formula; space group; case; method; remark; result
SiMe3(NMe2) adsorbed on bare AlN(10-10); -; 1.08 intact molecules per nm²; r2SCAN+rVV10; at best metastable, as a reacted form is lower in r2SCAN+rVV10; "net Bader charge on the adsorbate -0.10 e; vacuum level shift on adsorption -1.01 eV"
In2O3 with an amorphous structure; -; O atom (bonded to 4 In at 2.16 to 2.30 Å), quenched, defect-free, sample ID 1; r2SCAN with semicore states; "such values missed their lab check; a learned potential made the glass; the sign means little, as η is near 1"; quadrupole coupling C_Q of ¹⁷O 1.41 MHz
clean (0001) surface of β-Si3N4; -; "Cl atom (bonded to B, and to Si of the surface; one of 3 alike) of intact adsorbed BCl3, 0.67 nm⁻² coverage"; PBEsol ΔSCF on r2SCAN+rVV10 geometries; "not checked against measurements; the surface is metastable, as it has a lower form; at best metastable, as a reacted form is lower"; core-level Cl 2p3/2 binding-energy shift (relative to Cl bonded to B in gaseous BCl3) -0.21 eV
Sc(CH3CH(CH2)CH3)I2 on Al/Sc-terminated Al3Sc(111); -; -; rev-vdW-DF2; -; "net Bader charge on the adsorbate -0.42 e; work function change on adsorption (one adsorbate per 1.16 nm²) -0.17 eV; highest harmonic wavenumber of the adsorbate 3013 cm-1"
zb-GaN:In with In on 16.7% of cation sites; -; zero stress, one Ga40In8N48 special quasirandom structure (SQS); DFT-LDA; not checked against measurements; lattice constant a 4.536 Å
methylated amorphous SiO2 (a model of SiOCH), with 2.8 Si-CH3 and 1.4 OH per nm²; -; reaction OH* + PhCOOH → C7H5O2* + H2O (PhCOOH = benzoic acid), 1.45 nm² cell, gas at 10 Pa; transition-state theory on optB88-vdW//r2SCAN+rVV10; "r2SCAN+rVV10 missed its lab check on sticking probabilities; one patch of a glass that a learned potential made; the slab may have a lower form"; "Arrhenius activation energy of the reaction from the adsorbed state (250 °C) 1.08 eV; log10 of the rate constant of the reaction from the adsorbed state in s⁻¹ (250 °C) 2.0; log10 of the reverse rate constant in s⁻¹ (250 °C) 3.5; log10 of the reaction probability per collision (250 °C) -6.8"
hydroxylated m-HfO2(-111) slab with 2.3 singly coordinated and 2.3 bridge-bonded OH groups per nm² of surface; -; C atom (bonded to 2 H and 2 C) of intact adsorbed (2,4-dimethylpentadienyl)(ethylcyclopentadienyl)ruthenium, 0.76 nm⁻² coverage; r2SCAN ΔSCF on r2SCAN+rVV10 geometries; not checked against measurements; "core-level C 1s binding-energy shift (relative to C bonded to 2 H and 2 C in gaseous Ru(EtCp)(dmpd)) -0.37 eV; initial-state part of the C 1s shift (relative to C bonded to 2 H and 2 C in gaseous Ru(EtCp)(dmpd)) 0.59 eV; final-state (screening) part of the C 1s shift (relative to C bonded to 2 H and 2 C in gaseous Ru(EtCp)(dmpd)) -0.96 eV"
otherwise H-saturated Si(110) surface; -; band of the bend of SiH bonded to three Si (2 modes per cell) at the reacting site after the step SiH4(g) → SiH3* + H* (at two bonded surface atoms (bare Si and bare Si)), supercell cross-section 1.3 nm²; rev-vdW-DF2; "not checked against measurements; the product may have lower forms"; infrared intensity (per cell, field normal to the surface) 1.4 km/mol
gallium(III) arsenide; #216; Frank partial of vacancy type, Burgers vector 1/3⟨111⟩, line along ⟨110⟩, fault plane (111), core structure: 5/7 ring, with every atom fourfold, dipole array with cores 17 Å apart; dielectric-dependent r2SCAN hybrid on r2SCAN geometries; "the same calculation in r2SCAN missed its lab check; the cell has little or no gap, so it may not be converged; an electronic state is unsure"; core energy above that of the lowest structure in r2SCAN (mean of the As and Ga cores) 0.217 eV/Å
free-standing (01-11) film of 6 cation layers cut from hexagonal (P-3m1) La2O3; -; 2×1 slab supercell, top and bottom each binding 3 HCl per 55 Å² cell, (hkl) in the 3.9 × 3.9 × 6.1 Å setting; LDA on r2SCAN+rVV10 geometries; "not checked against measurements; sensitive to the arrangement of H"; magnitude of the difference between its faces' vacuum levels 0.04 eV
subsurface C interstitial in CoSi(100) (Co/Si termination); -; C areal density 1.3 nm⁻², energetically preferred site between 2.15 and 4.3 Å deep; r2SCAN+rVV10 on rescaled rev-vdW-DF2 geometries; "the same calculation in rev-vdW-DF2 missed its lab check on pure metals; the slab may have a lower magnetic state; the clean slab may be magnetic"; absorption energy (C taken from gaseous CH4 minus 2 H2, negative if exothermic) 5.22 eV
neutral F atom interacting with a neutral Sc atom in vacuum; -; collision: head-on, energy: CM frame, electronic state: lowest found; scalar-relativistic ωB97M-V; not checked against measurements; "distance of closest approach (at 1 eV) 1.313 Å; distance of closest approach (at 3 eV) 1.270 Å; distance of closest approach (at 10 eV) 1.163 Å; distance of closest approach (at 30 eV) 0.990 Å; distance of closest approach (at 100 eV) 0.760 Å; distance of closest approach (at 300 eV) 0.573 Å"
bare W(110); -; "isopropoxodimethylaluminium adsorbed on a full inhibitor layer of bis(dimethylamino)dimethylsilane (bound by SiMe2(NMe2)2 → SiC4H12N* + C2H6N*; 1.3 per nm²), less one molecule per cell,, 1.48 nm² cell"; transition-state theory on rev-vdW-DF2//r2SCAN+rVV10; "not checked against measurements; with estimated vibrations"; "Arrhenius activation energy of molecular desorption (250 °C) 2.34 eV; log10 of the rate constant of molecular desorption in s⁻¹ (150 °C) -8.0; log10 of the rate constant of molecular desorption in s⁻¹ (250 °C) -2.6; log10 of the rate constant of molecular desorption in s⁻¹ (350 °C) 1.0"
fifth transition state in the aqueous cleavage of the Si-N bond of SiF3-NHSiH3 (a cluster model of silicon nitride) by water (helped by H2SO4); -; "3 further explicit waters, etchant at 1 mol/L, its parts already together, associative path; at this point: Si-O breaks and H transfer"; B3LYP-D4/C-PCM; -; "Si-N distance (bond to the leaving group) 1.929 Å; magnitude of the imaginary frequency 57 cm-1"
reaction of the SiGe oxide model cluster SiF3-OGe(OH)3 with HF and H3O⁺ in water that breaks the Si–O bond; -; reactants plus 3 explicit H2O, preformed etchant complex conc. 1 M, associative mechanism; LC-ωPBE-D3(BJ)/SMD//B3LYP-D4; this method missed its lab check; "Gibbs energy barrier at 25 °C (largest rise from the reactants or any minimum reached first) 42.4 kJ/mol; log10 of the Eyring rate per bond in s⁻¹ (25 °C, 1 mol/L of preassociated etchant) 5.4"
Ir(CH2CHCH2)(CO)3* decomposition to Ir(CH2CHCH2)(CO)2* + CO* on an Si-terminated IrSi(011) slab with axes labelled so that b < a < c; -; -; optB88-vdW//rev-vdW-DF2; the same calculation in rev-vdW-DF2 missed its lab check; "activation barrier from the adsorbed reactant 0.11 eV; energy of the transition state relative to the gas-phase reactant -2.71 eV"